Computed values

With r2SCAN, we obtain for Hf on In's site near the interface of amorphous HfO2 on amorphous In2O3 (3.0 Å into the amorphous In2O3 from interface 1, at a site bonded to 6 O) (remark: one site in one model; the glass itself may hold the carrier; includes a wider rearrangement of the stack; involves a charge at which the stack's own anions bond to each other; not converged with the cell's size) a (+3/+1) charge transition level above the a-In2O3 VBM of 0.21 eV.